ordered Ag5ZnAs0.5P0.5 (I4/mmm) by HSE12s -> calculated band gap 0.0 eV
ordered Hf0.5Zr0.5MnRhGe (P-4m2) by LC-ωPBE -> calculated band gap 4.9 eV
Mg-Sc-Ir-Ga compound MgScIr2Ga2, thin film exposing the (11-20) face, thickness: approx. 9 Å by HISS -> calculated band gap 0.0 eV
Ba-Sr-Ag-Bi compound BaSrAgBi (F-43m) by HSEsol -> calculated band gap 0.2 eV
Fe-Co compound FeCo2 (C2/m), (0 0 1) surface plane, thickness t = 4.0 Å by DFT-HSE06 -> calculated band gap 0.0 eV
Sr2SeH2 (C2/m) by DD-RSH-CAM -> calculated band gap 3.6 eV
Ag2Al2S3O (C2) by GW (G0W0 from r2SCAN) -> calculated band gap 3.3 eV
Tl2ZnF4 (I4/mmm), (100) surface, 8.2 Å film by EV93 -> calculated band gap 4.0 eV
Rh-Cu-Ag compound RhCu6Ag2 (Imm2) by DFT-PBEsol -> calculated band gap 0.0 eV
Nb2Sn3S6Se4 (Cm), 2D sheet, 2 monolayers by r2SCAN+D3(BJ) (remark: doubtful: the gap is so narrow that the bands may be crossed or inverted) -> calculated band gap 0.1 eV
francium rubidium bromide (Fr4RbBr5) (Immm), (0 1 0) surface plane, thickness t = 7.3 Å by DFT-r2SCAN -> calculated band gap 4.7 eV
LiFeTi2O6 (R3) by TASK (remark: not the ground state) -> calculated band gap 2.4 eV
lanthanum scandium titanium oxide (La2ScTiO6) (P2_1/c), (0 1 0) surface plane, thickness t = 5.7 Å by DFT-r2SCAN -> calculated band gap 0.9 eV
CuCNS (Cmc2_1) by DFT-HSE06 -> calculated band gap 3.5 eV; vs measured: CuCNS (β): optical gap 3.6 eV (p-type, excess CNS, diffuse reflectance)
yttrium platinum arsenide (Y2PtAs2), thin film exposing the (11-20) face, ≈8-Å-thick layer with the outermost Pt substituted by Ag, indices in the ordered crystal's lattice basis by DFT-HSE06 -> calculated band gap 0.0 eV
Ca-La-Ni-Ga compound CaLa2Ni4Ga2 (C2/m) by DFT-r2SCAN -> calculated band gap 0.0 eV